First-principles data

At the r²SCAN level, the (100) Sr2NiO3Cl surface in P4/nmm (film thickness 9.5 Å) shows an average nearest-neighbour interatomic distance of 2.230 angstrom, an extent of the slab's atomic coordinates along the surface normal of 8.124 angstrom and a minimum nearest-neighbour distance of 1.782 angstrom.
According to r²SCAN, the (101) Au4Cu surface in I4/mmm (film thickness 11.3 Å) has an average nearest-neighbour interatomic distance of 2.712 angstrom, an extent of the slab's atomic coordinates along the surface normal of 10.69 angstrom and a minimum nearest-neighbour distance of 2.594 angstrom.
According to r²SCAN, the (100) IrPdGe surface in P4/nmm (film thickness 7.7 Å) has an average nearest-neighbour interatomic distance of 2.447 angstrom, an extent of the slab's atomic coordinates along the surface normal of 5.952 angstrom and a minimum nearest-neighbour distance of 2.441 angstrom.
At the HSE level, the (001) RbZnI3 surface in C2/m (film thickness 5.8 Å) shows an average nearest-neighbour interatomic distance of 2.821 angstrom, an extent of the slab's atomic coordinates along the surface normal of 3.184 angstrom and a minimum nearest-neighbour distance of 2.572 angstrom.
According to GGA-PBEsol, the (001) RhCo surface in P2/m (film thickness 12.6 Å) has an average nearest-neighbour interatomic distance of 2.493 angstrom, an extent of the slab's atomic coordinates along the surface normal of 10.57 angstrom and a minimum nearest-neighbour distance of 2.445 angstrom.
At the HSE level, the (11-20) KLaS2 surface in R-3m (film thickness 12.7 Å) shows an average nearest-neighbour interatomic distance of 2.892 angstrom, an extent of the slab's atomic coordinates along the surface normal of 10.69 angstrom and a minimum nearest-neighbour distance of 2.739 angstrom.
According to GGA-PBEsol, a (100)-oriented slab of Zr4N5 (≈11 Å thick, N → P substitution at the outermost N sites) has an average nearest-neighbour interatomic distance of 2.117 angstrom, a distance between the outermost atomic planes of 11.57 angstrom and a nearest-neighbor distance between a substituted site and the rest of the film of 2.401 angstrom.
According to r²SCAN, the (010) surface of YZr5N6 in C2/m (14.6 Å film) has an average nearest-neighbour interatomic distance of 2.237 angstrom, an extent of the slab's atomic coordinates along the surface normal of 12.95 angstrom and a minimum nearest-neighbour distance of 2.138 angstrom.
At the r²SCAN level, the (110) Zr surface in Fm-3m (film thickness 7.9 Å) shows an average nearest-neighbour interatomic distance of 3.101 angstrom, an extent of the slab's atomic coordinates along the surface normal of 6.165 angstrom and a minimum nearest-neighbour distance of 3.083 angstrom.
According to GGA-PBEsol, the (010) surface of RbO2F2 in C2/m (6.6 Å film) has an average nearest-neighbour interatomic distance of 1.799 angstrom, an extent of the slab's atomic coordinates along the surface normal of 4.099 angstrom and a minimum nearest-neighbour distance of 1.162 angstrom.
At the GGA-PBEsol level, a (100)-oriented slab of BaGa3Al (≈11 Å thick, Al → In substitution at the outermost Al sites) shows an average nearest-neighbour interatomic distance of 2.793 angstrom, a distance between the outermost atomic planes of 9.594 angstrom and a nearest-neighbor distance between a substituted site and the rest of the film of 2.733 angstrom.
According to HSE, the (010) Cd2HgSeTe2 surface in Cm (film thickness 4.5 Å) has an average nearest-neighbour interatomic distance of 2.651 angstrom, an extent of the slab's atomic coordinates along the surface normal of 2.983 angstrom and a minimum nearest-neighbour distance of 2.578 angstrom.
At the GGA-PBEsol level, the (010) V3Se4 surface in C2/m (film thickness 6.7 Å) (remark: not the ground state; doubtful) shows an average nearest-neighbour interatomic distance of 2.378 angstrom, an extent of the slab's atomic coordinates along the surface normal of 5.724 angstrom and a minimum nearest-neighbour distance of 2.326 angstrom.
At the HSE06+D3 level, a free-standing 2D crystal of GaAlSe3 in Cmc2_1 (3-layer stack) shows an average nearest-neighbour interatomic distance of 2.410 angstrom, a distance between the outermost atomic planes of 26.73 angstrom and a mean interlayer distance of 9.794 angstrom.
At the r²SCAN level, the (10-11) Au2Sn3 surface in R-3c (film thickness 8.8 Å) shows an average nearest-neighbour interatomic distance of 2.732 angstrom, an extent of the slab's atomic coordinates along the surface normal of 6.264 angstrom and a minimum nearest-neighbour distance of 2.709 angstrom.
According to r²SCAN, the (110) Hf3CuC surface in Cmcm (film thickness 6.3 Å) has an average nearest-neighbour interatomic distance of 2.263 angstrom, an extent of the slab's atomic coordinates along the surface normal of 5.222 angstrom and a minimum nearest-neighbour distance of 2.074 angstrom.